With LDA, we obtain for tetragonal Cu4CaSrO4 (I-4m2) (+2.25% [100]/[001] shear strain) (remark: doubtful: the cells may differ in a second way, such as a distortion that only some of them made, so their differences needn't come from the stated change) a CBM effective mass of 0.48 m₀.
Calculations on K2AuAgTe2 (C2/m) with PBEsol yield a CBM effective mass of 0.33 m₀.